Crystal  Symmetry  Case  Functional  Result
YPd  Pm-3m  -  r²SCAN  magnetic moment 0.00 Bohr magnetons per atom
HfCoGa5 intermetallic  I4/mmm  -  r²SCAN  volumetric mass density 8.82 g/cm^3; decomposition energy ΔEd (compound minus competing phases) 30 meV/atom; crystal binding energy relative to isolated atoms 3.93 eV atom⁻¹; DOS at EF 0.30 per eV per atom
ScZrO2Br2  Pmm2  -  HSE06+D3  V/N 19.8 Å³ per atom
barium lanthanum gold germanide BaLaAu2Ge2  P-3m1  (01-12) surface plane  GGA-PBE  surface energy 0.66 J m⁻²